DFT results

When chalcopyrite BeSiAs2 is calculated with r2SCAN, the formation energy is -0.3 eV/atom.
When BiIr2O7 (Pca2_1) is calculated with r2SCAN+rVV10, the volume is 12 Å³/atom.
When Bi3OS2I3 (P31m) is calculated with r2SCAN+rVV10, the volume is 31 Å³/atom.
We ran r2SCAN on Sc3GaO4 (P-3m1) and found that its volume is 15 Å³/atom.
When SrInRuO5 (C2/m) is calculated with r2SCAN, the volume is 13 Å³/atom.
We ran r2SCAN on Y2Sc3Ni3 (Pbcm) and found that its volume is 20 Å³/atom.
When PtGa2SiS6 (P-1) is calculated with r2SCAN+rVV10, the formation energy is -0.7 eV/atom.
We ran r2SCAN+U on Mg3Ti3O8 (C2/m) (remark: not an altermagnet) and found that its spin polarisation of a current along its best direction is 0.00 %, its largest altermagnetic splitting is 0.00 eV and its mean altermagnetic splitting is 0.000 eV.
We ran r2SCAN on BaZrNbSe5 (P-1) (remark: the magnetic order is undecided) and found that its largest atomic moment is 0.50 μB, its magnetisation is 0.01 T, its size of the spin polarisation at Fermi level is 31 % and its lead of parallel spins over the best other order is 0.0 meV per magnetic atom.
We ran PBEsol on a (10-12) slab of Sc2Mn3Fe (P6_3/mmc) and found that its surface energy is 2.5 J/m2.
We ran r2SCAN on Ba2TaO5 (P1) and found that its density is 6.82 g/cm³, its energy above competing phases is 74 meV/atom and its cohesive energy is 6.27 eV/atom.
We ran r2SCAN+U on KFeSiO4 (P6_3) and found that its volume is 15 Å³/atom.
When Ca3Sb (Pm-3m) is calculated with r2SCAN, the net magnetic moment is 0.0 μB/atom.
We ran r2SCAN on Ni5Pt6 (P1) and found that its largest atomic moment is 1.05 μB, its magnetisation is 0.52 T, its size of the spin polarisation at Fermi level is 57 % and its lead of parallel spins over the best other order is 50 meV per magnetic atom.
When a (001) slab of CaMnBeP2 (P4/nmm) is calculated with r2SCAN (remark: may be polar), the surface energy is 1.4 J/m2.
When NbFe2 (I4/mmm) is calculated with r2SCAN+rVV10, the net magnetic moment is 1.2 μB/atom.
When SnGeO4 (I41/a) is calculated with r2SCAN, the shear modulus is 61.2 GPa and the Young's modulus is 166 GPa.
When Sn3MoO6 (P21/c) is calculated with r2SCAN+rVV10, the density is 6.23 g/cm³.
When a (109) slab of Ti2NiB3 (Pmmm) (no spin) is calculated with r2SCAN, the surface energy is 3.0 J/m2.
We ran r2SCAN+rVV10 on Ti2SnO6 (C2/c) and found that its volume is 11 Å³/atom.
We ran PBEsol+DMFT at 600 K with a fixed double counting on CoPd7Ga4 (Pm) (double counting: fixed, bands: pbesol, kelvin: 600) and found that its magnetic ions' share of the states at the poorer edge of the gap by DMFT, taken as 0 if there is no gap or a wide band sets it is 0.00 %.
When Ag2CuSbO4 (P1) is calculated with r2SCAN+rVV10 (remark: the magnetic order is undecided), the largest atomic moment is 0.80 μB, the magnetisation is 0.12 T, the size of the spin polarisation at Fermi level is 77 % and the lead of parallel spins over the best other order is 0.0 meV per magnetic atom.
When CaCeBiAuO6 (Pm) is calculated with r2SCAN, the net magnetic moment is 0.0 μB/atom.
When CsLi3TiS4 (R3m) is calculated with HSEsol, the formation energy is -1.5 eV/atom.